DFT results

crystal & symmetry & system & functional & remark & result \\
\hline
SiH$_{3}$CH$_{3}$ adsorbed on Si-terminated CoSi$_{2}$(111) with 4.0 Cp groups per nm² adsorbed beforehand & - & 1.49 nm² cell & rev-vdW-DF2 & this method missed its lab check on clean surfaces; the layer has a lower arrangement that the search missed & E$_{ads}$ (negative if bound) -0.34 eV \\
Ru substituting for Al at the (112)[1$\bar{1}$0] symmetric tilt grain boundary in θ-CuAl$_{2}$ & - & 1.21 solute atoms per nm² & RPBE & not checked against measurements; may include another fault beside the boundary; a lower structure may exist; a lower, rearranged form isn't counted & minimum E$_{seg}$ with respect to an equivalent bulk CuAl$_{2}$ site (negative if bound) -1.09 eV \\
clean ZnS(110) in the B3 (zinc-blende) structure & - & etch step SOCl2(g) → Cl (on 1 Zn) + SOCl (on 1 S) (SOCl2 breaking its S-Cl bond), 1.22 nm² cell & transition-state theory on rev-vdW-DF2//r2SCAN+rVV10 & not checked against measurements; the saddle may be that of another motion & log10(rate/s⁻¹) per free site, from the gas at 1 Torr and 250 °C 4.2; log10(rate/s⁻¹) per free site, from the gas at 1 Torr and 600 °C 3.1; log10 of the rate constant (s⁻¹) from the adsorbed state at 25 °C 9.4; log10 of the rate constant (s⁻¹) from the adsorbed state at 250 °C 10.9; log10 of the rate constant (s⁻¹) from the adsorbed state at 600 °C 11.7 \\
amorphous Si3N4 with 4.3 NH2 and 4.3 NH per nm² & - & etch step (*N)2SiF2 + HF(g) → (*N)SiF3 + *NH (HF breaking the Si-N back bond, with a neighbouring group of the surface as the proton's relay; once the site has reacted with 1 HF), at the Si that starts bonded to F at 1.59, F at 1.61, N at 1.73 and N at 1.75 Å, whose 1.73 Å bond breaks, 1.16 nm² cell & transition-state theory on HSE06-D3(BJ)//r2SCAN+rVV10 & r2SCAN+rVV10 missed its lab check on barriers; a proton is already shared or passed in the adsorbed state; its edge-sharing tetrahedra may be unusually reactive; one patch of a glass that a learned potential made; one site of one small amorphous model; the surface is metastable, as it has a lower form & log10 of the rate constant in s⁻¹ for reaction from the adsorbed state at 25 °C -21.5; log10 of the rate constant in s⁻¹ for reaction from the adsorbed state at 250 °C -6.8; log10 of the rate constant in s⁻¹ for reaction from the adsorbed state at 600 °C 1.1 \\
rutile GeO2 & P42/mnm & La on Ge's site & r2SCAN with HSE06 band edges & such peaks were too low in GaN; this method missed its lab check on levels & emission maximum assuming radiative electron capture by a center of charge 0 1.91 eV \\
a-InZnO (In:Zn = 2:1) & - & O atom (of a hydroxyl; neighbours Zn at 2.02 Å (which has 4 O), Zn at 2.09 Å (4 O), In at 2.33 Å (6 O); H at 0.967 Å; 0.97 Å from the defect) at interstitial H (charge +1; as a hydroxyl; nearest metals Zn at 2.4 Å, Zn at 2.5 Å, Zn at 2.5 Å, In at 2.8 Å and Zn at 2.9 Å), 1 eV broadening, energy scale calibrated to ZnO's measured peak & LAK with a full core hole on r2SCAN geometries & not checked against measurements; a learned potential made the glass & σ$_{peak}$ (O K-edge absorption, 1st of 2 peaks) 1.10 Mb; absolute height of the 2nd of 2 peaks in the oxygen K-edge absorption spectrum 0.99 Mb \\
non-crystalline In–Ga–Zn oxide with [In]:[Ga]:[Zn] = 1:1:2 & - & O atom (bonded to 2 Ga and 1 Zn; to 1 In, 1 Ga and 2 Zn without the defect; 1.93 Å from the defect) at an O vacancy (charge +2; the missing O was bonded to 1 In and 2 Ga; nearest metals Ga at 1.8 Å, In at 2.4 Å, Ga at 2.7 Å, Ga at 3.2 Å and In at 3.6 Å) & LAK on r2SCAN geometries & such values missed their lab check; a learned potential made the glass & NQCC C_Q for ¹⁷O 5.54 MHz \\
cyclo[CH(O)CHCHCH$_{2}$CHCH]* + O* → cyclo[CH(O)CHCHCHCHCH]* + OH* on Rh(100) & - & - & optB88-vdW//rev-vdW-DF2 & the same calculation in rev-vdW-DF2 missed its lab check & barrier height from the separately adsorbed reactants 1.00 eV \\
splitting of Al(CH$_{3}$)$_{3}$* into Al(CH$_{3}$)$_{2}$* and CH$_{3}$* on the (321) face of molybdenum with preadsorbed chlorine at 7.2 × 10¹⁴ cm⁻² & - & 1.11 nm² cell & rev-vdW-DF2 & this method missed its lab check on clean surfaces' barriers; the layer rearranges into a higher form than its reference, and a lower one may exist; the clean surface's value is doubtful & change in transition-state energy from the clean surface, with both energies relative to the gas 1.93 eV \\
α-cristobalite SiO2(101) with 4.9 single silanols per nm² & - & W atom (in Cl3HSW; bonded to 3 Cl and S, and to O of the surface) of the adsorbed product of the step O-WCl4* + H2S → O-WCl3(SH)* + HCl (earlier: WCl5 binds at O-H and loses Cl as HCl), coverage 0.61 per nm² & HSE06 ΔSCF on r2SCAN+rVV10 geometries & its lab check passed, but had no case like this; its calibration, in a metal, may not carry over; the product may have lower forms; about the mean of a spin-split line; less sure for a transition metal in a compound & W 4f7/2 core ionization energy (relative to the vacuum level of the surface with no adsorbate, calibrated using one experimental peak) 41.43 eV \\
Ru/Si-terminated CsCl-type RuSi(110) precovered with 14.4 Si per nm², with RuCl4 adsorbed & - & in-plane cell area 0.97 nm² & RPBE//rev-vdW-DF2 & the same calculation in rev-vdW-DF2 missed its lab check on clean surfaces & E$_{ads}$ (negative if bound) -2.52 eV; change in adsorption energy relative to the clean surface (positive = weaker binding) -0.18 eV \\
CuZn & Pm-3m & (111) surface, 16.9 Å slab, with a stepped cut in a cell of 4.13 × 7.15 Å, for the Cu atom 1.38 Å below the outermost atom & r²SCAN & may depend on the slab's thickness & net Bader charge -0.23 e; closest Cu-Zn contact 2.5 Å \\
OH-terminated anatase TiO$_{2}$(001) with 4.7 terminal OH groups per nm² & - & reaction O-H* + TiI4 → O-TiI3* + HI (first ligand exchange), 1.28 nm² cell & RPBE//r2SCAN+rVV10 & r2SCAN+rVV10 missed its lab check on barriers; a lower path may exist; the saddle may be that of another motion & ΔE‡ (largest minimum-to-saddle-point energy rise) 0.73 eV; energy of the transition state above the separated reactants 1.22 eV; activation energy of the reverse step, largest rise from a minimum to a saddle 0.59 eV; overall reaction barrier, maximum energy rise from any state to a subsequent state, including product desorption 1.22 eV \\
non-crystalline In–Ga–Zn oxide with [In]:[Ga]:[Zn] = 3:1:2 & - & Zn atom (bonded to 5 O; 3.78 Å from the defect) (the higher in coupling of 2 such) at an O vacancy with one H 2.8 Å away (charge -1; as H on metal; the missing O was bonded to 2 In, 1 Ga and 1 Zn; the metals nearest to the vacant site are In at 1.5 Å, In at 2.1 Å, Zn at 2.2 Å, Ga at 2.2 Å and Ga at 3.4 Å) & r²SCAN & such values missed their lab check; a learned potential made the glass; metals trap two of the electrons, and in HSE06 such forms are almost never as stable as charge +1 & ⁶⁷Zn quadrupole coupling C_Q (eQV_zz/h) -24.0 MHz; electric field gradient asymmetry parameter 0.80 \\
α-Sb$_{2}$Te$_{3}$ & - & lithium at an interstitial site & HSE06 & - & nearest-neighbor Li-Te distance (charge state +1) 2.92 Å \\
Ge4Se3S & P-1 & Au on Ge's site, an ordered alloy, on the 2i site with 1 S + 2 Se neighbours at a mean 2.53 Å & HSE06 & spin-orbit coupling matters here, and is left out; may be too deep; less sure for a partly filled d or f shell; a charge may not be stable & (-1/-3) CTL above the VBM 1.24 eV; (-1/-3) CTL below the CBM 0.22 eV \\